Ga9As8N [P1] | r2SCAN+rVV10 | formation energy: -0.39 eV/atom
PbZnTe₂ [R3m], temperature: 300 | derived from AMSET without the carriers' screening of phonons (r2SCAN's bands fitted to HSE06's, with spin-orbit coupling), and from the phonons' Boltzmann equation (r2SCAN+rVV10) | peak figure of merit with holes at 600 K for the lattice scaled from 300 K: 0.29
B3As2P [I-4m2], temperature: 300 | Boltzmann equation in r2SCAN | mean lattice thermal conductivity in r2SCAN at 300 K: 361.2 W/(m K) | lattice thermal conductivity in its worst direction at 300 K by the Boltzmann equation in r2SCAN: 209.64 W/(m K) | ratio of the best direction's lattice thermal conductivity to the worst's at 300 K by the Boltzmann equation in r2SCAN: 2.08 | mean width of the phonons, as a share of their frequency, at 300 K by the Boltzmann equation in r2SCAN: 0.09 % | share of the lattice thermal conductivity that is tunnelling between modes at 300 K by the Boltzmann equation in r2SCAN: 0.10 %
Tl₂PdAs₄Se₆S₂ [P1̄] | r2SCAN+rVV10 | volume: 26.1 Å³/atom